Calculated properties

bare Co(0001), surface Co atom (bonded to 9 Co, and to C and W of the adsorbate; level with the adsorbate-free surface's top heavy atom; one of 2 alike) beside reacted W(CO)6 (split into C5O5W (on Co) and CO (on Co)), coverage 1.19 per nm² / r2SCAN ΔSCF on r2SCAN+rVV10 geometries (remark: its lab check passed, but had no case like this; its calibration, in a metal, may not carry over; other products may be lower; about the mean of a spin-split line) / Co 2p3/2 binding energy (referenced to the Fermi level, calibrated to one measured line) 778.37 eV
adsorbate-free CoSi2(111) cut to expose an intact Si-Co-Si sandwich layer, surface Co atom (bonded to 7 Si, and to Si of the adsorbate; 0.4 Å below the adsorbate-free surface's top heavy atom) beside reacted SiHCl3 (split into Cl2Si (on Co and Si), H (on Si) and Cl (on Co and Si)), coverage 0.91 per nm² / RPBE ΔSCF on r2SCAN+rVV10 geometries (remark: its lab check passed, but had no case like this; its calibration, in a metal, may not carry over; other products may be lower) / Co 2p3/2 binding energy (referenced to the Fermi level, calibrated to one measured line) 778.95 eV
Si(100)-(2×1), with one F on each dimer atom, Co atom (in C7H5CoO2; bonded to 7 C) of reacted CoCp(CO)2 (inserted into a surface Si-Si bond), coverage 0.85 per nm² / PBEsol ΔSCF on r2SCAN+rVV10 geometries (remark: its lab check passed, but had no case like this; its calibration, in a metal, may not carry over; other products may be lower; less sure for a transition metal in a compound) / Co 2p3/2 BE (vs. E_vac of the adsorbate-free surface, one-point calibration to experiment) 785.80 eV
0.25 ML O(fcc)/Ir(111)-(2×2), Co atom (bonded to H, 5 C and Co) of intact adsorbed dicobalt hexacarbonyl tert-butylacetylene, coverage 0.98 per nm² / PBEsol ΔSCF on r2SCAN+rVV10 geometries (remark: its lab check passed, but had no case like this; its calibration, in a metal, may not carry over; at best metastable, as a reacted form is lower; less sure for a transition metal in a compound) / Co 2p3/2 binding energy (referenced to the Fermi level, calibrated to one measured line) 780.33 eV
TiSi2(001) (Strukturbericht C54, clean surface), Co atom (in C5H5Co; bonded to 5 C, and to 2 Si and 2 Ti of the surface) of reacted CoCp(CO)2 (split into C5H5Co (on Si and Ti), CO (on Ti) and CO (on Si and Ti)), coverage 0.64 per nm² / RPBE ΔSCF on r2SCAN+rVV10 geometries (remark: its lab check passed, but had no case like this; the thin slab distorts; the surface is metastable, as it has a lower form; its calibration, in a metal, may not carry over; other products may be lower; less sure for a transition metal in a compound) / Co 2p3/2 binding energy (referenced to the Fermi level, calibrated to one measured line) 778.57 eV
bare (110) face of RuAl, Co atom (in C10H9Co2O4; bonded to 4 C and Co, and to 2 Al and Ru of the surface) of reacted dicobalt hexacarbonyl tert-butylacetylene (split into C10H9Co2O4 (on Al and Ru), 2 × CO (on Ru) and H (on Ru)), coverage 1.00 per nm² / r2SCAN ΔSCF on r2SCAN+rVV10 geometries (remark: its lab check passed, but had no case like this; its calibration, in a metal, may not carry over; other products may be lower; less sure for a transition metal in a compound) / Co 2p3/2 binding energy (referenced to the Fermi level, calibrated to one measured line) 779.44 eV